We ran optB88-vdW//rev-vdW-DF2 on adsorbed CH2C(CH2)N on Hf/N-terminated HfN(100) (remark: the same calculation in rev-vdW-DF2 missed its lab check) and found that its ΔEf (vs. CH4(g), NH3(g), H2(g)) is 1.78 eV.
We ran r²SCAN+rVV10//rev-vdW-DF2 on the reaction Mo((CH3)3CN)2* → Mo(CH3C(CH2)(CH3)N)((CH3)3CN)* + H* on Si-terminated Mo5Si3(110) (remark: this method puts whole depositions too far uphill) and found that its energy change of the surface reaction, each species adsorbed on its own is -0.75 eV.